crystal & symmetry & method & result \\
\hline
Ca8CuGa2 & C2/m & r2SCAN meta-GGA & main component Vzz of the EFG tensor at Cu 1.69 ×10²¹ V/m²; η of the EFG at Cu 0.62; absolute value of eQV_zz/h at the copper nucleus 8.97 MHz; highest nuclear quadrupole resonance frequency of copper 4.76 MHz; main component Vzz of the EFG tensor at Ga -4.95 ×10²¹ V/m²; η of the EFG at Ga 0.55 \\
beta-KSiH3 & - & r2SCAN meta-GGA & main component Vzz of the EFG tensor at K -0.44 ×10²¹ V/m²; η of the EFG at K 0.31; absolute value of eQV_zz/h at the potassium nucleus 0.646 MHz; highest nuclear quadrupole resonance frequency of potassium 0.328 MHz; main component Vzz of the EFG tensor at Si -6.37 ×10²¹ V/m²; η of the EFG at Si 0.11 \\